DFT results

wurtzite AlN (P63mc), Hf on Al's site next to Si on Al's site, charge -1, spin 1/2, about Cs symmetry, nucleus: Al with 4 N at 1.88 to 1.90 Å, 5.29 Å from the atom with the most spin, mean of 2 alike | PBEsol on HSE06 geometries | ²⁷Al quadrupolar coupling constant: 1.67 MHz | spin density integrated over the atom's Voronoi cell: 0.004 electrons
corundum (alumina), cobalt in an interstitial position (Co_{i}), charge +2, spin 3/2, about Ci symmetry, nucleus: Al with 6 O at 1.82 to 1.99 Å and 1 Co at 2.25 Å, 2.25 Å from the atom with the most spin, mean of 2 alike | hybrid DFT (HSE06) | ²⁷Al quadrupolar coupling constant: -2.22 MHz | EFG asymmetry (Vxx − Vyy)/Vzz: 0.02 | spin density integrated over the atom's Voronoi cell: -0.009 electrons | s-orbital spin population in the atom's PAW sphere: -0.002 electrons | site-projected net spin of p character (PAW sphere): -0.003 electrons | atomic d spin population ρd (PAW sphere): -0.002 electrons